Calculated properties

Crystal  Space group  System  Method  Result  expt.
pyrochlore bismuth stannate  No. 227  -  GGA-PBE  lattice constant a 10.76 Å; density 8.193 g/cm³; mean distance to the nearest neighbour 2.160 Å; mean distance from Bi to its 8 nearest neighbours 2.548 Å  -
TaWS4  P-3m1  -  PBE+D3(BJ)  lattice constant a 3.227 Å; lattice constant c 24.08 Å  -
GaAlO3  Cm  Si substituting for Ga (6-fold site), 1 in 6  GGA-PBEsol  lattice constant a 12.07 Å; lattice constant b 2.966 Å; lattice constant c 5.747 Å; mean distance from the doped site to its 6 nearest neighbours 1.828 Å; change in volume per atom -0.285 %  -
ordered RbCaAs$_{0.5}$Sb$_{0.5}$  No. 99  under +1.5% of biaxial strain in the (001) plane  GGA-PBEsol  lattice constant a 5.292 Å; lattice constant c 8.049 Å  -
BaCd2P2  P-3m1  Ge substituting for P, 1 in 12  GGA-PBE  lattice constant a 4.462 Å; lattice constant c 7.638 Å; mean distance from the doped site to its 4 nearest neighbours 2.739 Å; change in volume per atom 0.773 %  -
ordered In$_{0.5}$Al$_{0.5}$Sb  No. 160  $\mathrm{Hg_{In}}$ center, 1 in 7  GGA-PBEsol  lattice constant a 4.462 Å; lattice constant c 21.98 Å; mean distance from the doped site to its 4 nearest neighbours 2.752 Å; change in volume per atom -0.471 %  -
ordered In$_{0.25}$Ga$_{0.75}$Te  No. 156  $\mathrm{As_{Te}}$ center (site 1 of 4), 25% As  PBE+D3(BJ)  lattice constant a 4.096 Å; lattice constant c 15.84 Å; mean distance from the doped site to its 3 nearest neighbours 2.471 Å; change in volume per atom -7.588 %  -
ordered Zr$_{0.75}$Ti$_{0.25}$O$_2$  No. 42  -  r²SCAN  lattice constant a 7.135 Å; lattice constant b 7.136 Å; lattice constant c 10.46 Å  -
WMoO6  P4mm  Nb substituting for W, 1 in 4  GGA-PBEsol  lattice constant a 5.311 Å; lattice constant c 4.000 Å; mean distance from the doped site to its 5 nearest neighbours 1.930 Å; change in volume per atom 1.236 %  -
spinel germanium nitride  -  -  GGA-PBEsol  lattice constant a 8.248 Å  a = 8.213 Å (γ, spinel)
ordered ScGa$_{0.5}$Al$_{0.5}$O$_3$  No. 146  -  GGA-PBE  lattice constant a 5.151 Å; lattice constant c 13.91 Å  -
MgInAlO$_4$  No. 160  $\mathrm{Sn_{Al}}$ center, 1 in 4  GGA-PBEsol  lattice constant a 3.339 Å; lattice constant c 25.46 Å; mean distance from the doped site to its 5 nearest neighbours 2.064 Å; change in volume per atom 4.827 %  -
Ag2PbO2  C2/c  N substituting for O, 12.5% N  GGA-PBE  lattice constant a 8.810 Å; lattice constant b 9.187 Å; lattice constant c 6.220 Å; mean distance from the doped site to its 4 nearest neighbours 2.203 Å; change in volume per atom 0.300 %  -
Ba$_2$CuO$_3$  No. 71  -  GGA-PBEsol  lattice constant a 3.783 Å; lattice constant b 4.099 Å; lattice constant c 12.95 Å; density 6.385 g/cm³; mean distance to the nearest neighbour 2.186 Å; shortest distance between two atoms 1.909 Å  -
ordered Hf$_{0.5}$Zr$_{0.5}$SiO$_4$  No. 82  -  GGA-PBEsol  lattice constant a 4.726 Å; lattice constant c 10.41 Å  -
ordered In$_{0.25}$Ga$_{0.75}$P$_{0.25}$As$_{0.75}$  No. 6  -  GGA-PBEsol  lattice constant a 5.705 Å; lattice constant b 4.031 Å; lattice constant c 8.095 Å; density 5.172 g/cm³; mean distance to the nearest neighbour 2.432 Å; β of the conventional cell 90.08 °  -